Computed values

Compound	Symmetry	System	Method	Remark	Work function [eV]
scandium monosulphide	P63/mmc	(11-20) surface plane, 7.2 Å thick	BEEF-vdW	-	3.35
Ga2 Hf2 Ti1	P4/mbm	(100) surface plane, 6.9 Å thick	hybrid DFT (HSE06)	-	4.01
SnZn2Sb2	I4cm	(100) surface, 16.6 Å film	hybrid DFT (HSE06)	-	5.02
TaCu2Al	P4mm	(110) surface, 4.0 Å film	hybrid DFT (HSE06)	-	4.31
Al1 Ga2 La1 Mg1	I-4m2	(100) surface plane, 8.6 Å thick	v2-sregTM	-	3.93
Al4 Mo1 Ti1	-	(001) thin film, thickness ≈ 12 Å, indexed as {001} in the underlying tetragonal cell, Cu substituted for the outermost Ti	DFT (r2SCAN)	-	4.62
As2 Pd1 Zr1	-	(100) thin film, roughly 8 angstroms thick, using the ordered phase's crystallographic axes, outermost palladium atoms replaced by zinc	hybrid DFT (HSE06)	doubtful	4.59
Nb1 O4 Ru1	I41md	(110) surface plane, 7.2 Å thick	DFT-PBEsol	doubtful	6.19
Ag5 Se4	I4/m	(001) surface plane, 8.6 Å thick	DFT-PBEsol	-	5.30
ordered Ba1.5Ca0.5Mg	P4/mmm	(110) surface plane, 9.0 Å thick	HISS+SOC	-	2.50
As1 Sc3 Te1	P21/m	(100) surface plane, 12.8 Å thick	DFT (r2SCAN)	-	2.67
SrCuGe	P213	(001) surface, 9.7 Å film	DFT (r2SCAN)	-	3.22